Calculated properties

WC gives ScAuGe (P4_2/mmc) (remark: doubtful: it includes the strain energy of another functional's geometry) a relative energy E_rel (reference: F-43m ordering) of 338.4 meV atom⁻¹.
r2SCAN meta-GGA predicts that CsRbNaScF6 (P4/nmm) (remark: doubtful: it includes the strain energy of another functional's geometry) has a relative energy E_rel (reference: F-43m ordering) of -3.333 meV atom⁻¹.
PET-OMat-S (machine-learned potential) predicts that CuGaSi (P4_2/mmc) has a relative energy E_rel (reference: F-43m ordering) of 2.379 meV atom⁻¹.
PET-OMat-S (machine-learned potential) gives MnAuNiIn (P4/nmm) a relative energy E_rel (reference: F-43m ordering) of 9.188 meV atom⁻¹.
rSCAN gives ordered Ba0.5Sr0.5Zr0.5Ti0.5O3 (P4/nmm) (remark: doubtful: it includes the strain energy of another functional's geometry) a relative energy E_rel (reference: F-43m ordering) of -4.701 meV atom⁻¹.
r²SCAN0 predicts that LiZnN (P4/nmm) (remark: doubtful: it includes the strain energy of another functional's geometry) has a relative energy E_rel (reference: F-43m ordering) of 97.92 meV atom⁻¹.
DFT (PBE) gives CsRbSnI6 (P4_2/mmc) (remark: doubtful: it includes the strain energy of another functional's geometry) a relative energy E_rel (reference: F-43m ordering) of -0.198 meV atom⁻¹.
HSEsol predicts that CsRbMnHgF6 (P4/nmm) (remark: doubtful: it includes the strain energy of another functional's geometry) has a relative energy E_rel (reference: F-43m ordering) of -3.077 meV atom⁻¹.
DFT (PBE) gives NaAgO (P4/nmm) (remark: doubtful: it includes the strain energy of another functional's geometry) a relative energy E_rel (reference: F-43m ordering) of -24.63 meV atom⁻¹.
r2SCAN meta-GGA gives BaSrZrSnO6 (P4_2/mmc) a relative energy E_rel (reference: F-43m ordering) of -2.118 meV atom⁻¹.